[MACE-MPA-0 (machine-learned potential)] BiScO3 [R-3c]: lowest q = 0 optical phonon frequency ν_opt (minus sign if imaginary) = -147.0 cm⁻¹
[PBE+D3(BJ)] 3R-molybdenum disulfide, at 1.5 GPa: lowest q = 0 optical phonon frequency ν_opt (minus sign if imaginary) = 290.1 cm⁻¹, direction-averaged optical dielectric constant = 13.62 [measured: MoS2 (2H, P63/mmc) at ambient pressure: electronic permittivity = 15.2 (in the basal plane, 298 K, Lorentz oscillator reflectance fit)]